Simulation summary

compound & case & method & remark & result \\
\hline
clean ruthenium (0001) surface & reaction Ru(EtCp)2 → C14H17Ru* + H* (by C-H scission; Ru(EtCp)2 = bis(ethylcyclopentadienyl)ruthenium) at a full inhibitor layer of 1-hexyne (bound by BuCCH → C6H9* + ½ H2; 6.3 per nm²), less one molecule per cell,, 1.57 nm² supercell, gas pressure 10 Pa & transition-state theory on rev-vdW-DF2//r2SCAN+rVV10 & not checked against measurements; assumes that the H is carried off; with estimated vibrations & log10(net TOF / s⁻¹) at 150 °C, without competing reactions -26.6; log10(net TOF / s⁻¹) at 250 °C, without competing reactions -21.9; log10(net TOF / s⁻¹) at 350 °C, without competing reactions -18.6 \\
aminated (001) surface of monoclinic HfO$_2$ with bridging NH$_2$ and OH densities of 3.8 and 3.8 nm⁻², respectively & reaction NH2* + BuSH → SBu* + NH3 (BuSH = butanethiol), 1.06 nm² supercell, gas pressure 10 Pa & transition-state theory on r2SCAN+rVV10 & this method missed its lab check on sticking probabilities; the slab has a lower form & log10(net TOF / s⁻¹) at 150 °C, without competing reactions 2.9; log10(net TOF / s⁻¹) at 250 °C, without competing reactions 2.3; log10(net TOF / s⁻¹) at 350 °C, without competing reactions 1.8; log10(net TOF / s⁻¹) at 450 °C, without competing reactions 1.5 \\
clean tungsten (110) surface & reaction [C4H10O3P]H* + MoOCl4 → [C4H10O3P]MoOCl3* + HCl at a full inhibitor layer of butylphosphonic acid (bound by BuPO3H2 → PC4H10O3* + ½ H2; 5.4 per nm²), 1.48 nm² supercell, gas pressure 10 Pa & transition-state theory on optB88-vdW//r2SCAN+rVV10 & not checked against measurements; each molecule is taken to wait as the bound ion; from a constrained structure, not a true saddle; its electronic state is in doubt; the adsorbed precursor is ionized, so this holds only at about one per cell; the final products' energy is unknown; with estimated vibrations & log10(net TOF / s⁻¹) at 250 °C, without competing reactions -20.4; log10(net TOF / s⁻¹) at 400 °C, without competing reactions -13.2; log10(net TOF / s⁻¹) at 550 °C, without competing reactions -8.8 \\
amorphous SiO$_2$ surface with an OH density of 4.1 nm⁻² & reaction C5H15N2Si* + H* → CH4 + C4H12N2Si* at a full inhibitor layer of tris(dimethylamino)(methyl)silane (bound by SiMe(NMe2)3 + H* → SiC5H15N2* + C2H7N; 1.4 per nm²), A = 1.45 nm² per cell & transition-state theory on optB88-vdW//r2SCAN+rVV10 & r2SCAN+rVV10 missed its lab check on layers' densities and losses; one patch of a glass that a learned potential made; the saddle may be that of another motion; the slab has a lower form & log10(net TOF / s⁻¹) at 150 °C, without competing reactions -16.6; log10(net TOF / s⁻¹) at 250 °C, without competing reactions -10.7; log10(net TOF / s⁻¹) at 350 °C, without competing reactions -6.8; log10(net TOF / s⁻¹) at 450 °C, without competing reactions -3.9 \\
clean molybdenum (110) surface & reaction MoCp2H2 → C10H11Mo* + H* (by C-H scission; MoCp2H2 = bis(cyclopentadienyl)dihydridomolybdenum) at a full inhibitor layer of aniline (bound by aniline → C6H6N* + ½ H2; 2.6 per nm²), 1.54 nm² supercell, gas pressure 10 Pa & transition-state theory on optB88-vdW//r2SCAN+rVV10 & not checked against measurements; an upper limit; from a constrained structure, not a true saddle; the final products' energy is unknown; the true top may be higher; with estimated vibrations & log10(net TOF / s⁻¹) at 150 °C, without competing reactions -16.9; log10(net TOF / s⁻¹) at 250 °C, without competing reactions -13.9; log10(net TOF / s⁻¹) at 350 °C, without competing reactions -11.8 \\
bare TiN(100) & reaction [C2H3O2]* + Mo(PhEt)2 → [C2H3O2]Mo(PhEt)* + PhEt (Mo(PhEt)2 = bis(ethylbenzene)molybdenum) at a full inhibitor layer of acetic acid (bound by AcOH → C2H3O2* + ½ H2; 5.6 per nm²), 1.78 nm² cell, gas at 10 Pa & transition-state theory on r2SCAN+rVV10 & not checked against measurements; a spectator ligand has slipped on or left its metal; an unconfirmed saddle; with estimated vibrations & log10(net TOF / s⁻¹) at 150 °C, without competing reactions -37.5; log10(net TOF / s⁻¹) at 250 °C, without competing reactions -30.7; log10(net TOF / s⁻¹) at 350 °C, without competing reactions -26.0 \\
clean copper (111) surface & reaction Hf(MeCp)2Me(OMe) → Hf(MeCp)2(OMe)* + Me* (Hf(MeCp)2Me(OMe) = methoxo(methyl)bis(methylcyclopentadienyl)hafnium) at a full inhibitor layer of aniline (bound by aniline → C6H6N* + ½ H2; 5.4 per nm²), less one molecule per cell,, 1.48 nm² supercell, gas pressure 10 Pa & transition-state theory on optB88-vdW//r2SCAN+rVV10 & not checked against measurements; a lower path may exist; a surface atom is drawn up, over an unknown barrier; from a constrained structure, not a true saddle; the product can fall back, so it assumes a further step that takes 1 s; with estimated vibrations & log10(net TOF / s⁻¹) at 150 °C, without competing reactions -27.6; log10(net TOF / s⁻¹) at 250 °C, without competing reactions -25.3; log10(net TOF / s⁻¹) at 350 °C, without competing reactions -23.7 \\
amorphous Al2O3 with 7.2 OH per nm² & reaction O-H* + Ru(EtCp)(NC4H4) → O-Ru(EtCp)* + pyrrole (Ru(EtCp)(NC4H4) = (ethylcyclopentadienyl)(pyrrolyl)ruthenium), 1.11 nm² cell, gas at 10 Pa & transition-state theory on optB88-vdW//r2SCAN+rVV10 & r2SCAN+rVV10 missed its lab check on sticking probabilities; a lower path may exist; one patch of a glass that a learned potential made; the slab has a lower form & log10(net TOF / s⁻¹) at 150 °C, without competing reactions -6.6; log10(net TOF / s⁻¹) at 250 °C, without competing reactions -2.7; log10(net TOF / s⁻¹) at 350 °C, without competing reactions 0.0; log10(net TOF / s⁻¹) at 450 °C, without competing reactions 1.2 \\